Simulation summary

We ran PBE+D3(BJ) on ordered In0.5Ga0.5S (P-6m2, no. 187) and found that its lattice constant a is 3.727 Å, its lattice constant c is 15.84 Å, its density is 4.333 g/cm³, its mean distance to the nearest neighbour is 2.441 Å, its shortest distance from In to its first shell of neighbours is 2.500 Å and its longest distance from In to its first shell of neighbours is 2.787 Å. We ran DFT (PBE) on Ge3C (P3m1, no. 156) (+1.6% biaxial strain in the (0001) plane) and found that its lattice constant a is 3.698 Å, its lattice constant c is 6.139 Å, its density is 5.250 g/cm³, its mean distance to the nearest neighbour is 2.159 Å, its shortest distance from Ge to its first shell of neighbours is 2.023 Å and its longest distance from Ge to its first shell of neighbours is 2.488 Å. We ran PBE+D3(BJ) on ordered GaTe0.25Se0.75 (P3m1, no. 156) and found that its lattice constant a is 3.859 Å, its lattice constant c is 32.16 Å, its density is 5.153 g/cm³, its mean distance to the nearest neighbour is 2.492 Å, its shortest distance from Ga to its first shell of neighbours is 2.444 Å and its longest distance from Ga to its first shell of neighbours is 2.621 Å. When SnTiPb2O6 (P4/mmm, no. 123) (at 8 GPa) is calculated with DFT (PBEsol), the lattice constant a is 5.569 Å, the lattice constant c is 3.958 Å, the density is 9.157 g/cm³, the mean distance to the nearest neighbour is 2.110 Å, the shortest distance from O to its first shell of neighbours is 1.918 Å and the longest distance from O to its first shell of neighbours is 2.020 Å. We ran DFT (PBEsol) on Ag3CuCo2Sn2 (Amm2) (-1.5% uniaxial strain along [100]) and found that its lattice constant a is 4.436 Å, its lattice constant b is 5.746 Å, its lattice constant c is 9.753 Å, its density is 9.918 g/cm³, its mean distance to the nearest neighbour is 2.639 Å and its shortest distance from Co to its first shell of neighbours is 2.446 Å. When ordered GeTe0.25Se0.75 (R3m, no. 160) (at 4 GPa) is calculated with DFT (PBEsol), the lattice constant a is 7.828 Å, the lattice constant c is 9.686 Å, the density is 6.348 g/cm³, the mean distance to the nearest neighbour is 2.675 Å, the shortest distance from Ge to its first shell of neighbours is 2.664 Å and the longest distance from Ge to its first shell of neighbours is 2.899 Å. When ferroelectric LiTaO3 (R3c) (+2.4% biaxial strain in the (11-20) plane) is calculated with DFT (PBEsol), the lattice constant a is 5.203 Å, the lattice constant c is 14.07 Å, the density is 7.264 g/cm³, the mean distance to the nearest neighbour is 1.934 Å, the longest distance from O to its first shell of neighbours is 2.308 Å and the strain normal to the (11-20) plane is -1.377 %. Measurements on unstrained LiTaO3 (R3c) find a = 5.154, c = 13.784 Å (298 K, melt Ta/Li ratio 1.000) and a density of 7.4564 g/cm³ (single crystal). We ran DFT (r2SCAN) on hexagonal Ni2In (P63/mmc) (at 6 GPa) and found that its lattice constant a is 4.222 Å, its lattice constant c is 5.120 Å, its density is 9.758 g/cm³, its mean distance to the nearest neighbour is 2.478 Å, its shortest distance from Ni to its first shell of neighbours is 2.437 Å and its longest distance from Ni to its first shell of neighbours is 2.753 Å. When Ni2In (β, Ni2In type, P63/mmc) at ambient pressure is measured, a = 4.179, c = 5.131 Å. When VNb4TiN6 (Pmm2, no. 25) (at 12 GPa) is calculated with DFT (r2SCAN), the lattice constant a is 3.016 Å, the lattice constant b is 4.298 Å, the lattice constant c is 9.154 Å, the density is 7.760 g/cm³, the mean distance to the nearest neighbour is 2.117 Å and the shortest distance from V to its first shell of neighbours is 2.062 Å. When rutile GeO2 (P42/mnm) (at 5 GPa) is calculated with DFT (PBEsol), the lattice constant a is 4.388 Å, the lattice constant c is 2.877 Å, the density is 6.274 g/cm³, the mean distance to the nearest neighbour is 1.878 Å, the shortest distance from Ge to its first shell of neighbours is 1.878 Å and the longest distance from Ge to its first shell of neighbours is 1.896 Å. As measured, GeO2 (tetragonal, P42/mnm) at ambient pressure has a = 4.396, c = 2.863 Å. As measured, GeO2 (α, tetragonal, P42/mnm) at ambient pressure has a density of 6.239 g/cm³ (293 K). We ran DFT (PBEsol) on ordered AgGaSe0.5S1.5 (P1, no. 1) and found that its lattice constant a is 5.665 Å, its lattice constant b is 5.766 Å, its lattice constant c is 6.650 Å, its density is 5.073 g/cm³ and its mean distance to the nearest neighbour is 2.356 Å. When β-quartz SiO2 is calculated with DFT (r2SCAN), the lattice constant a is 5.062 Å, the lattice constant c is 5.544 Å, the density is 2.433 g/cm³ and the mean distance to the nearest neighbour is 1.609 Å. As measured, it has a = 5.01, c = 5.47 Å (β-quartz) and a density of 2.53 g/cm³ (β-quartz). We ran DFT (PBE) on GaCo4AuS8 (F-43m, no. 216) and found that its lattice constant a is 9.694 Å, its density is 5.534 g/cm³, its mean distance to the nearest neighbour is 2.273 Å, its shortest distance from Au to its first shell of neighbours is 2.419 Å and its longest distance from Au to its first shell of neighbours is 2.419 Å. When HfNb4N5 (I4/mmm) (-0.75% uniaxial strain along [001]) is calculated with DFT (PBE), the lattice constant a is 3.126 Å, the lattice constant c is 22.44 Å, the density is 9.389 g/cm³, the mean distance to the nearest neighbour is 2.198 Å, the shortest distance from Nb to its first shell of neighbours is 2.194 Å and the longest distance from Nb to its first shell of neighbours is 2.390 Å. We ran DFT (PBEsol) on antiperovskite Cr3GaN (Pm-3m) and found that its lattice constant a is 3.777 Å, its density is 7.385 g/cm³, its mean distance to the nearest neighbour is 2.045 Å, its shortest distance from N to its first shell of neighbours is 1.889 Å and its longest distance from N to its first shell of neighbours is 1.889 Å. As measured, it has a = 3.868 Å (cubic). When ordered PbZr0.5Ti0.5O3 (Pmm2, no. 25) (-1.5% uniaxial strain along [100]) is calculated with DFT (PBEsol), the lattice constant a is 3.947 Å, the lattice constant b is 7.942 Å, the lattice constant c is 4.327 Å, the density is 7.950 g/cm³, the mean distance to the nearest neighbour is 2.030 Å and the shortest distance from Zr to its first shell of neighbours is 1.957 Å. We ran DFT (PBE) on Y2CoAl8 (P4/mmm) (at 5 GPa) and found that its lattice constant a is 4.144 Å, its lattice constant c is 10.98 Å, its density is 3.986 g/cm³, its mean distance to the nearest neighbour is 2.705 Å, its shortest distance from Al to its first shell of neighbours is 2.435 Å and its longest distance from Al to its first shell of neighbours is 2.968 Å. When Y3ScCu4 (Im-3m) is calculated with DFT (PBE), the lattice constant a is 6.861 Å, the density is 5.820 g/cm³, the mean distance to the nearest neighbour is 2.971 Å, the shortest distance from Y to its first shell of neighbours is 2.971 Å and the longest distance from Y to its first shell of neighbours is 2.971 Å. We ran DFT (PBEsol) on Cr2Mo4CN5 (P3m1, no. 156) (-2.4% biaxial strain in the (0001) plane) and found that its lattice constant a is 2.727 Å, its lattice constant c is 16.65 Å, its density is 8.826 g/cm³, its mean distance to the nearest neighbour is 2.083 Å, its shortest distance from Cr to its first shell of neighbours is 2.000 Å and its longest distance from Cr to its first shell of neighbours is 2.029 Å. We ran rVV10 on ordered Sn0.5Ge0.5Bi2Te4 (C2/m, no. 12) and found that its lattice constant a is 28.15 Å, its lattice constant b is 4.472 Å, its lattice constant c is 7.761 Å, its density is 6.993 g/cm³, its mean distance to the nearest neighbour is 3.110 Å and its β of the conventional cell is 95.38 °. When MnV3NbTa (R3m, no. 160) (-2% biaxial strain in the (0001) plane) is calculated with DFT (PBE), the lattice constant a is 4.942 Å, the lattice constant c is 12.24 Å, the density is 9.265 g/cm³, the mean distance to the nearest neighbour is 2.615 Å, the shortest distance from Nb to its first shell of neighbours is 2.896 Å and the longest distance from Nb to its first shell of neighbours is 3.089 Å. We ran rev-vdW-DF2 on Pd4TiTe6Se4 (P3m1, no. 156) and found that its lattice constant a is 3.899 Å, its lattice constant c is 26.57 Å, its density is 7.382 g/cm³ and its mean distance to the nearest neighbour is 2.655 Å. When PbBr2 (P4_2/mnm, no. 136) is calculated with DFT (PBEsol), the lattice constant a is 7.050 Å, the lattice constant c is 4.515 Å, the density is 5.431 g/cm³ and the mean distance to the nearest neighbour is 2.999 Å. When PbBr2 (Pnma) is measured, the density is 6.68 g/cm³. When ordered W0.5Mo0.5N (Pmm2, no. 25) (-1% uniaxial strain along [100]) is calculated with DFT (r2SCAN), the lattice constant a is 2.831 Å, the lattice constant b is 2.881 Å, the lattice constant c is 4.973 Å, the density is 12.60 g/cm³, the mean distance to the nearest neighbour is 2.169 Å and the shortest distance from N to its first shell of neighbours is 2.155 Å. When SnTi2Pb3O9 (P4/mmm, no. 123) (at 3 GPa) is calculated with DFT (r2SCAN), the lattice constant a is 3.974 Å, the lattice constant c is 11.87 Å, the density is 8.680 g/cm³, the mean distance to the nearest neighbour is 2.123 Å, the shortest distance from Pb to its first shell of neighbours is 2.763 Å and the longest distance from Pb to its first shell of neighbours is 2.874 Å. When PbZnPdRu (P4mm, no. 99) is calculated with DFT (PBEsol), the lattice constant a is 3.226 Å, the lattice constant c is 6.168 Å, the density is 12.42 g/cm³, the mean distance to the nearest neighbour is 2.703 Å, the shortest distance from Pd to its first shell of neighbours is 2.685 Å and the longest distance from Pd to its first shell of neighbours is 3.350 Å. We ran PBE+U on V2MgO4 (I4_1/a, no. 88) and found that its lattice constant a is 6.096 Å and its lattice constant c is 8.464 Å. We ran DFT (PBEsol) on Ga3PAs2 (P3m1, no. 156) and found that its lattice constant a is 3.950 Å, its lattice constant c is 9.681 Å, its density is 4.950 g/cm³ and its mean distance to the nearest neighbour is 2.401 Å. When Tc2Mn2O7 (I4_1/amd, no. 141) is calculated with PBE+U, the lattice constant a is 7.132 Å and the lattice constant c is 10.12 Å. We ran DFT (PBEsol) on Mo6BaS8 Chevrel phase (-1.6% biaxial strain in the (0001) plane) and found that its lattice constant a is 9.009 Å, its lattice constant c is 11.80 Å, its density is 5.820 g/cm³, its mean distance to the nearest neighbour is 2.430 Å, its shortest distance from S to its first shell of neighbours is 2.365 Å and its longest distance from S to its first shell of neighbours is 2.533 Å. Experiment gives unstrained Mo6BaS8 (Chevrel phase, rhombohedral, R-3) a = 9.297, c = 11.773 Å (295 K, neutron powder diffraction). We ran DFT (PBEsol) on wurtzite AlP (P6_3mc, no. 186) and found that its lattice constant a is 3.861 Å, its lattice constant c is 6.339 Å, its density is 2.352 g/cm³, its mean distance to the nearest neighbour is 2.366 Å, its shortest distance from P to its first shell of neighbours is 2.366 Å and its longest distance from P to its first shell of neighbours is 2.376 Å. In the lab, AlP (cubic, F-43m) shows a density of 2.4 g/cm³ (300 K). We ran DFT (r2SCAN) on ordered Zr0.25Ti0.75Si0.75Ge0.25 (Pm, no. 6) (-2.4% biaxial strain in the (001) plane) and found that its lattice constant a is 4.990 Å, its lattice constant b is 3.610 Å, its lattice constant c is 6.846 Å, its density is 5.274 g/cm³, its mean distance to the nearest neighbour is 2.494 Å and its shortest distance from Zr to its first shell of neighbours is 2.591 Å.